Computed values

When ordered Na1.75Li0.25Se (P-43m, cubic) is calculated with PET-OMat-S (machine-learned potential), the bulk modulus is 24 GPa.

When TiNbN2 (P-6m2, hexagonal) is calculated with GGA-PBEsol, the bulk modulus is 304 GPa.

We ran PET-OMAD-S (machine-learned potential) on ordered Cd0.5Zn0.5S (P3m1, trigonal) and found that its bulk modulus is 66 GPa.

When ScAlGaN3 (P3m1, trigonal) is calculated with PET-OMat-S+D3(BJ) (machine-learned potential), the bulk modulus is 230 GPa.